Simulation summary

Q: What does r2SCAN give for a Ge dangling bond (backed by two Si and one Ge) near the interface of SiO2 on relaxed Si0.25Ge0.75(001) (0.9 Å into the Si0.25Ge0.75 from interface 1, total charge +1, reaction: Ge-H + H in a bond of the channel → bare Ge + H2) (remark: one path at one site in one model; the same calculation in HSE06 missed its lab check)?
A: The ΔE of the initial state vs. lone neutral DB, free H2 and one hole at E_VBM(Si0.25Ge0.75) is -0.12 eV, the ΔE of the transition state vs. lone neutral DB, free H2 and one hole at E_VBM(Si0.25Ge0.75) is 0.82 eV and the EFS relative to isolated DB⁰ + H2(g) + h⁺ at the Si0.25Ge0.75 VBM is 0.57 eV.